orthorhombic MgCdHgS3 (space group #44), (010) face, slab thickness = 6.2 Å by DFT-PBEsol => E_vac − E_VBM 5.73 eV
orthorhombic V6CuAg3 (space group #38) by DFT-PBEsol (remark: doubtful: it relaxed to a cell whose proportions differ from the given one's by over 8%) => mean atomic volume 14.0 Å^3/atom
Mn5ZnGa4 (space group P4/mmm), (101) surface, 7.9 Å film by DFT (LDA) => work function 4.32 eV
rhombohedral Hf4CrN5 (space group #166), neutral vacancy on the Cr sublattice, simulation box of 40 atoms by PBEsol+DMFT => long-time d-shell moment in the paramagnet (maximum over sites) 2.315 Bohr magnetons, maximum short-time (τ = 0) d-shell moment 2.687 Bohr magnetons
FeCoAl2 (space group Fm-3m) by EAM (force field) => mean atomic volume 13.2 Å^3/atom
orthorhombic YMn2PN (space group #63) by DFT-PBEsol (remark: doubtful: it relaxed to a cell whose proportions differ from the given one's by over 8%; without LO-TO splitting) => highest optical phonon frequency at Γ 803 1/cm
Mg4Ag5Zn (space group P4/mmm), (110) surface, 9.2 Å film by HSE12 (remark: doubtful) => DOS within ~0.2 eV of EF 0.277 states/eV per atom
Hf6NS (space group P-31c), neutral Kr interstitial, 32-atom cell by v2-sregTM => DOS within ~0.4 eV of EF 0.490 states/eV per atom
Y4Cd4AlGa3 (space group Imm2) by PET-OMat-S (machine-learned potential) => mean atomic volume 22.8 Å^3/atom
tetragonal Sn4PSe3 (space group #139) by DFT (LDA) => DOS within ~0.2 eV of EF 0.423 states/eV per atom
hexagonal La6ZnBi2 (space group #189) by PET-OMat-S (machine-learned potential) => wavenumber of the lowest-lying optical phonon at the Brillouin zone centre (negative if imaginary) 35.49 1/cm
rhombohedral ScZrP2 (space group #166), neutral vacancy on the Sc sublattice, simulation box of 52 atoms by DFT-PBEsol => DOS within ~0.4 eV of EF 0.322 states/eV per atom
rhombohedral GaAl3PSb3 (space group #160), neutral vacancy on the Ga sublattice, 32 atoms per supercell, pure elements as reference by r2SCAN+SOC (remark: doubtful: it includes the strain energy of another functional's geometry) => energy of formation 3.33 eV
tetragonal TiNi2Si3 (space group #139), Pd atom occupying a Ni lattice site (5-fold site), 1 out of 16 by DFT (r2SCAN) => lattice parameter a 3.724 Å, c-axis length 23.28 Å, mean dopant-site bond length (CN = 5) 2.303 Å, volumetric strain based on volume per atom 1.258 %
ScAgZn2 (space group Fm-3m), Hf substituting for Sc, 1 in 8 by WC => DOS within ~0.4 eV of EF 0.370 states/eV per atom
rhombohedral HgGe2S2 (space group #166), (11-20) face, slab thickness = 3.6 Å by DFT-PBEsol => surface energy per unit area 0.39 J/m^2
tetragonal Sr3TiRuO7 (space group #107), neutral vacancy on the Sr sublattice (site 1 of 3), simulation box of 48 atoms by DFT (r2SCAN) => average outward relaxation of the first-neighbor shell around the defect 0.120 Å, largest host-atom relaxation distance 0.214 Å
orthorhombic Zr8Fe3Pt (space group #21) by r2SCAN-L => DOS within ~0.4 eV of EF 1.108 states/eV per atom
orthorhombic BaPd3Ge (space group #74), Si atom occupying a Ge lattice site, 1 out of 6 by hybrid DFT (HSE06) => DOS within ~0.4 eV of EF 0.352 states/eV per atom
tetragonal CoPd2Ni9 (space group #123), neutral vacancy on the Ni sublattice (site 2 of 4), simulation box of 48 atoms by BEEF-vdW (remark: doubtful) => M_tot per cell 32.03 Bohr magnetons
tetragonal Ag2Al (space group #129), Cu atom occupying an Ag lattice site (next to 12 Ag), 1 out of 16 by DFT-PBEsol => substitution energy 0.36 eV
RhPt2Al4 (space group R-3m), (0001) surface, 13.7 Å film by HSE12s => DOS within ~0.2 eV of EF 0.109 states/eV per atom
HfZrTi2As2 (space group I4mm), (100) surface, 7.5 Å film by DFT (r2SCAN) => DOS within ~0.2 eV of EF 0.970 states/eV per atom
monoclinic NbSe2 (space group #8) by rVV10 => DOS within ~0.4 eV of EF 0.760 states/eV per atom
hexagonal CoPt5 (space group #189) by HISS => total magnetic moment per atom 0.82 μB per atom
Cs2PbCl2At2 (space group I4/mmm), neutral H interstitial, 35-atom cell by hybrid DFT (HSE06) (remark: doubtful: the k-points may have missed a band edge, or a crossing of bands) => theoretical max. energy gap near EF 3.161 eV, theoretical ε(lowest unoccupied) − ε(highest occupied) 3.161 eV
cubic TiMnFeCo (space group #216) by DFT (r2SCAN) (remark: doubtful) => mean atomic volume 12.5 Å^3/atom
InSbGeTe4 (space group R3m), sheet, 2 layers by r2SCAN+rVV10 (remark: doubtful) => electron affinity χ 5.38 eV
orthorhombic Rb2NiSb2 (space group #63), (100) face, slab thickness = 14.7 Å by hybrid DFT (HSE06) (remark: doubtful: it includes the strain energy of another functional's geometry) => surface energy per unit area 0.20 J/m^2
trigonal MgLaPd2Ge2 (space group #164), (10-10) face, slab thickness = 11.2 Å by DFT (r2SCAN) => ⟨dNN⟩ 2.624 Å, separation of the film's two opposite outermost atomic planes 9.835 Å, minimum nearest-neighbour distance 2.398 Å
tetragonal GaBAs2 (space group #122), neutral vacancy on the As sublattice, simulation box of 64 atoms by hybrid DFT (HSE06) => theoretical max. energy gap near EF 1.220 eV, theoretical ε(lowest unoccupied) − ε(highest occupied) 0.000 eV
monoclinic Cs2K2OsO4 (space group #12), (010) face, slab thickness = 9.6 Å by AM05 => E_vac − E_VBM 1.72 eV